Zn3BeS4 [I-42m] / the RPA on formation and cohesion (on PBEsol's orbitals) / formation energy by the RPA: -1.05 eV per atom / cohesive energy by the RPA: 3.20 eV per atom
Li8SnSi [P4/m] / the RPA on formation and cohesion (on r2SCAN's orbitals) (remark: from white Sn) / formation energy by the RPA: -0.31 eV per atom
Heusler Ru2TiSi / the RPA on formation and cohesion (on PBEsol's orbitals) (remark: from hcp Ti) / formation energy by the RPA: -0.89 eV per atom